| compound | space group | case | theory | remark | result |
|---|---|---|---|---|---|
| orthorhombic ReOs | Pmma | - | WC | - | near-Fermi-level density of states (DOS, window half-width ≈ 0.4 eV) 0.668 states/eV per atom |
| tetragonal ZrV2N3 | P4/nmm | - | mBEEF | - | near-Fermi-level density of states (DOS, window half-width ≈ 0.4 eV) 0.660 states/eV per atom |
| Pd3RuSi8 | Pm-3m | - | MS-B86bl | doubtful | near-Fermi-level density of states (DOS, window half-width ≈ 0.4 eV) 0.224 states/eV per atom |
| hexagonal Mo3GaC2 | P63/mmc | - | SOGGA11 | - | near-Fermi-level density of states (DOS, window half-width ≈ 0.4 eV) 0.676 states/eV per atom |
| ZrMo2N3 | P4/nmm | - | HSE06 | - | near-Fermi-level density of states (DOS, window half-width ≈ 0.4 eV) 0.423 states/eV per atom |
| eta-AuSn4 | Ccce | - | r2SCAN+SOC | - | near-Fermi-level density of states (DOS, window half-width ≈ 0.4 eV) 0.403 states/eV per atom |
| tetragonal CrCu2ScN | P4/mmm | - | PBEsol | - | near-Fermi-level density of states (DOS, window half-width ≈ 0.4 eV) 0.823 states/eV per atom; spin polarization ratio near the Fermi energy -6.55 % |
| monoclinic TaPd5 | P2/m | - | HSE06 | - | near-Fermi-level density of states (DOS, window half-width ≈ 0.4 eV) 0.350 states/eV per atom |
| monoclinic Ag3AuSn | Cm | - | PBEsol | - | near-Fermi-level density of states (DOS, window half-width ≈ 0.4 eV) 0.277 states/eV per atom; GH 25.07 GPa; isotropic Young's modulus in the Voigt–Reuss–Hill (VRH) scheme 70.00 GPa; frequency of the highest optical mode at Γ in the computed cell 144.3 cm⁻¹; mixing energy relative to Ag4Sn and Au4Sn in the I4/m structure -27.29 meV atom⁻¹; ν (Hill average) 0.396 |
| GaBiS2 | P2/c | - | HSE06 | - | near-Fermi-level density of states (DOS, window half-width ≈ 0.4 eV) 0.091 states/eV per atom |
| La4Pt4SbP3 | Imm2 | on the lattice of La4Pt4SbAs3 | r2SCAN | - | near-Fermi-level density of states (DOS, window half-width ≈ 0.4 eV) 0.340 states/eV per atom |
| orthorhombic PtAgC4N4 | Cmcm | - | rVV10 | - | near-Fermi-level density of states (DOS, window half-width ≈ 0.4 eV) 0.316 states/eV per atom |